First-principles data

compound & space group & theory & electron mass parallel to the c-axis [m_0] & electron effective mass m$_{e}$* along the a direction [m_0] \\
\hline
Ce2YTiN5 & Cmc21 & r2SCAN meta-GGA & 3.6 & 3.9 \\